Task: estimate the r2SCAN meta-GGA result for AlMn<sub>4</sub>Cu<sub>7</sub>PbGe<sub>3</sub>Se<sub>16</sub> in #1.
Answer: mass density 5.33 g/cm^3, E<sub>hull</sub> (compound itself excluded from the hull) 50 meV per atom and cohesive energy E<sub>c</sub> 3.58 eV atom⁻¹

Task: estimate the r2SCAN meta-GGA result for wolframite indium tantalate in #13.
Answer: mass density 8.23 g/cm^3, E<sub>hull</sub> (compound itself excluded from the hull) -59 meV per atom and cohesive energy E<sub>c</sub> 6.22 eV atom⁻¹

Q: What does r2SCAN meta-GGA give for Ba4BiSc2O6 in I4/mmm?
A: The mass density is 6.00 g/cm^3, the E<sub>hull</sub> (compound itself excluded from the hull) is -22 meV per atom, the cohesive energy E<sub>c</sub> is 5.75 eV atom⁻¹ and the DOS at E<sub>F</sub> is 0.07 per eV per atom.

Task: estimate the r2SCAN meta-GGA result for intermetallic TaCo in #221.
Answer: mass density 13.75 g/cm^3, E<sub>hull</sub> (compound itself excluded from the hull) -59 meV per atom, cohesive energy E<sub>c</sub> 6.55 eV atom⁻¹ and DOS at E<sub>F</sub> 0.28 per eV per atom

Q: What does r2SCAN meta-GGA give for Ca<sub>3</sub>Si<sub>4</sub>B<sub>12</sub> in #65?
A: The mass density is 2.49 g/cm^3, the E<sub>hull</sub> (compound itself excluded from the hull) is 58 meV per atom, the cohesive energy E<sub>c</sub> is 5.58 eV atom⁻¹ and the DOS at E<sub>F</sub> is 0.13 per eV per atom.

Task: estimate the r2SCAN+U result for BaCu<sub>3</sub>Ni<sub>4</sub>P<sub>8</sub>O<sub>28</sub> in #3.
Answer: mass density 4.26 g/cm^3 and E<sub>hull</sub> (compound itself excluded from the hull) 59 meV per atom

Q: What does r2SCAN+rVV10 give for CsCu2VS4 in P2221?
A: The mass density is 3.51 g/cm^3, the E<sub>hull</sub> (compound itself excluded from the hull) is 31 meV per atom and the cohesive energy E<sub>c</sub> is 4.26 eV atom⁻¹.

In experiments on Bi2S3 (bismuthinite, Pnma), the density is 6.78 g/cm³ (natural mineral).
Task: estimate the rev-vdW-DF2 result for bismuth sulfide in #165.
Answer: mass density 6.22 g/cm^3 and E<sub>hull</sub> (compound itself excluded from the hull) 32 meV per atom

Q: What does r2SCAN+D4 give for Ga6ThTe8 in P63/mmc?
A: The mass density is 5.77 g/cm^3 and the E<sub>hull</sub> (compound itself excluded from the hull) is 64 meV per atom.

Q: What does r2SCAN meta-GGA give for Mn3AlC in Pm-3m?
A: The mass density is 5.46 g/cm^3, the E<sub>hull</sub> (compound itself excluded from the hull) is -8 meV per atom, the cohesive energy E<sub>c</sub> is 4.36 eV atom⁻¹ and the DOS at E<sub>F</sub> is 0.52 per eV per atom.

Task: estimate the r2SCAN meta-GGA result for Ta<sub>4</sub>Mn<sub>4</sub>La<sub>5</sub>Sr<sub>3</sub>O<sub>24</sub> in #1.
Answer: mass density 7.17 g/cm^3, E<sub>hull</sub> (compound itself excluded from the hull) 28 meV per atom and cohesive energy E<sub>c</sub> 6.62 eV atom⁻¹

Task: estimate the r2SCAN+U+rVV10 result for sodium nickel cobalt oxide (NaNiCoO<sub>4</sub>) in #12.
Answer: mass density 4.65 g/cm^3 and E<sub>hull</sub> (compound itself excluded from the hull) 32 meV per atom